compound, method, R_Ta–C (reacting bond in reactant 1) [angstrom], Mayer bond order (MBO) of the reactive Ta–C bond in the first reactant, Ta Hirshfeld charge (first reactant) [e], d(Al–Cl) of the reacting bond in the second reactant [angstrom], Al–Cl Mayer bond order in the second reactant (reacting bond), Al Hirshfeld charge (reactant 2) [e]
gas-phase ligand exchange TaCp(CO)4 + AlCl3 → TaCl(CO)4 + AlCpCl2, ωB97X-D3(BJ), 2.39, 1.89, 0.17, 2.07, 1.27, 0.54